DFT (PBEsol) predicts that UFe4C4 [I4/m] has a volume of 9.8 Å³ per atom.
rVV10 gives C₆F₈O₄ [#2] (under 3 GPa) (remark: doubtful) a mean electron mass of 5.02 electron masses.